Computed values

Compound & Case & Functional & Remark & Zr 3d5/2 chemical shift referenced to the substrate's own Zr 3d5/2 line [eV] \\
\hline
hydroxylated monoclinic ZrO2(-111), with 4.5 bridging OH per nm² & Zr atom (bonded to 4 N, and to 2 O of the surface) of intact adsorbed Zr(NEtMe)4, coverage 0.75 per nm² & PBEsol ΔSCF on r2SCAN+rVV10 geometries & its lab check passed, but had no case like this; a bond of the surface opens; less sure for a transition metal in a compound & -0.39 \\